Computed values

We ran r2SCAN+rVV10 on the MgMn₂F₆(0001) surface in R3̄ (film thickness 10.1 Å) and found that its electron affinity χ is 3.1 eV.
We ran SCAN on the (110) surface of RbAuC2 in P4/mmm (12.6 Å film) and found that its electron affinity χ is 2.7 eV.